Calculated properties

RPBE//rev-vdW-DF2 gives the reaction HCOOH* → HCO* + OH* on Ir(211) precovered with 1.6 hfac per nm² (1.82 nm² cell, hfac: hexafluoroacetylacetonate) (remark: the barrier may be too high, as the path starts above the reactants' lowest state; any barrier to entering the layer is left out) an energy of the transition state relative to the gas-phase reactant of 0.59 eV.
r²SCAN+rVV10//rev-vdW-DF2 predicts that the reaction Rh(MeCp)(chd)* → Rh(cyclo[C(CH2)CHCHCHCH])(chd)* + H* on Rh(111) precovered with 7.6 O per nm² (1.57 nm² cell, chd: 1,3-cyclohexadiene) (remark: the same calculation in rev-vdW-DF2 missed its lab check on clean surfaces' barriers; the layer has a lower arrangement that the search missed; the barrier may be too high, as the path starts above the reactants' lowest state; the layer rearranges into a higher form than its reference, and a lower one may exist; the search may have missed a lower arrangement of the layer; any barrier to entering the layer is left out; the slab's lower magnetic state isn't used) has an energy of the transition state relative to the gas-phase reactant of -0.83 eV.
rev-vdW-DF2 gives the reaction Ru(PhEt)(chd)* → Ru(chd)* + PhEt* on Ru(10-15) precovered with 1.2 PhEt per nm² (1.69 nm² cell, PhEt: ethylbenzene, chd: 1,3-cyclohexadiene) (remark: this method missed its lab check on clean surfaces' barriers; the saddle has no imaginary mode on a rigid slab) an energy of the transition state relative to the gas-phase reactant of -4.77 eV.
rev-vdW-DF2 predicts that the elementary step I2* → 2 I* on the Ni/Si-terminated (111) surface of NiSi bearing 13.0 preadsorbed O per nm² (1.16 nm² cell) (remark: this method missed its lab check on clean surfaces' barriers; the layer has a lower arrangement that the search missed; the surface itself rearranges; counts from the reactant's rearranged layer; the top may be too high, as its layer is in a higher form than the reactant's; may include a further rebuilding of the surface; any barrier to entering the layer is left out; only an estimate, as no saddle converged) has an energy of the transition state relative to the gas-phase reactant of -0.56 eV.